Simulation summary

(100)-oriented VPd₂ surface (Immm), slab thickness = 6.7 Å / SevenNet-0 (machine-learned potential) / surface energy γ: 1.82 J m-2
Ta₂Mo₁₃ (P1̄), neutral Mo vacancy (site 4 of 7), 30-atom simulation cell / r2SCAN+rVV10 / near-Fermi-level density of states (DOS, window half-width ≈ 0.4 eV): 0.587 states/eV per atom
Ge₁₁Si (P1), neutral native Ge interstitial, Ge-rich limit, 36-atom supercell / DFT (r2SCAN) (remark: doubtful) / defect formation enthalpy ΔH_f: 4.48 eV
(110)-oriented cubic K₂GeF₆ surface, slab thickness = 5.8 Å / DFT (r2SCAN) / CBM depth below vacuum: 1.56 eV
(001)-oriented NbW surface (P4/nmm), slab thickness = 6.5 Å / hybrid DFT (HSE06) / near-Fermi-level density of states (DOS, window half-width ≈ 0.2 eV): 1.154 states/eV per atom
CaZnAsCl, S substituting for Cl in a sheet, 1 in 8 / DFT (r2SCAN) / length of lattice vector a: 4.121 Å / out-of-plane distance between the outermost atoms: 9.894 Å / average bond length at the dopant site (3 nearest neighbors): 2.593 Å / areal strain based on area per atom: -0.581 %
(100)-oriented ordered Cs₀.₂Rb₀.₈Br surface (Immm), slab thickness = 9.8 Å / SCAN+rVV10 / CBM depth below vacuum: 1.36 eV
UAuCu4 (F-43m), Zn substituting for Cu, 25% Zn / DFT (LDA) (remark: not the ground state) / near-Fermi-level density of states (DOS, window half-width ≈ 0.4 eV): 1.341 states/eV per atom / spin polarization near the Fermi level: 88.11 % / total spin moment m_s of the cell: 2.002 μB / highest spin moment of any atom: 1.821 μB
(110)-oriented Hf₅Ru₄In surface (P4/mmm), slab thickness = 6.7 Å / hybrid DFT (HSE06) / work function: 4.36 eV
V₁₂Al₃Ge (Pmmm), neutral vanadium-on-Al antisite defect (site 2 of 2), relative to the pure elements, supercell of 32 atoms / WC (remark: doubtful: it includes the strain energy of another functional's geometry) / defect formation enthalpy ΔH_f: 0.28 eV
Rb₂NaP (P6₃/mmc), neutral Na vacancy, 32-atom simulation cell / hybrid DFT (HSE06) / calculated widest DOS gap near the Fermi level E_F: 0.388 eV / calculated highest occupied to lowest unoccupied eigenvalue gap: 0.000 eV / total spin moment m_s of the cell: 1 μB / highest spin moment of any atom: 0.143 μB
cubic spinel ZnGa₂O₄, Ti-on-Zn substitution, doped with 25% titanium / hybrid DFT (HSE06) (remark: doubtful: the moment doesn't fit the electron count, so bands are partly filled on this k-mesh) / calculated widest DOS gap near the Fermi level E_F: 3.963 eV / calculated highest occupied to lowest unoccupied eigenvalue gap: 0.000 eV / total spin moment m_s of the cell: 1.75 μB / highest spin moment of any atom: 1.495 μB
(110)-oriented Pd₈ZnIn₂ surface (C2/m), slab thickness = 7.8 Å / WC / near-Fermi-level density of states (DOS, window half-width ≈ 0.2 eV): 0.437 states/eV per atom
(100)-oriented CsK₂Au₂ surface (Cmc2₁), slab thickness = 10.3 Å / r2SCAN+SOC / near-Fermi-level density of states (DOS, window half-width ≈ 0.2 eV): 0.514 states/eV per atom
K2PdTe2 (Immm), (100) surface, 10.0 Å film / vdW-DF-cx (remark: doubtful) / work function: 3.31 eV
K₃BP₂ (C2/c), neutral P vacancy, relative to the pure elements, supercell of 24 atoms / WC (remark: doubtful: it includes the strain energy of another functional's geometry) / defect formation enthalpy ΔH_f: 3.45 eV
La₄NiPd₃Zn₂ (Cm) / DFT (PBEsol) / near-Fermi-level density of states (DOS, window half-width ≈ 0.4 eV): 0.758 states/eV per atom / isotropic shear modulus μ (Hill approximation): 22.83 GPa / Young's modulus (Voigt–Reuss–Hill average): 62.79 GPa / highest zone-center phonon frequency of the computed cell: 183.5 cm⁻¹ / energy of mixing ΔE_mix (reference states: La₂Ni₂Zn and La₂Pd₂Zn, both in space group Immm): 4.166 meV/atom / ν_H: 0.375
(111)-oriented L12 TiRh₃ surface, slab thickness = 13.2 Å / DFT (PBEsol) / work function: 4.79 eV
Ru₄FeAl₅ (P4/mmm) / MACE-MPA-0 (machine-learned potential) / B_0: 156 GPa
HfNb₃C₂N₂ (Cm), neutral C-on-N antisite defect (next to 2 Hf and 4 Nb), relative to the pure elements, supercell of 32 atoms / hybrid DFT (HSE06) (remark: doubtful: it includes the strain energy of another functional's geometry) / defect formation enthalpy ΔH_f: 1.43 eV
KSmPdO₃ (C2/m) / PBEsol+DMFT / largest local d moment surviving at long times in the paramagnet: 0.024 μB / max. instantaneous d moment: 0.855 μB
LiCN (Pnma), (110) surface, 10.1 Å film / hybrid DFT (HSE06) / calculated smallest direct gap: 7.075 eV
Mg₄Au₃Bi (R3̄m), neutral Au vacancy (7-fold site), 32-atom simulation cell / vdW-DF2 / near-Fermi-level density of states (DOS, window half-width ≈ 0.4 eV): 0.288 states/eV per atom
(100)-oriented KCO₂H surface (Cmcm), slab thickness = 11.7 Å / HISS (remark: doubtful: it includes the strain energy of another functional's geometry) / surface energy γ: 0.27 J m-2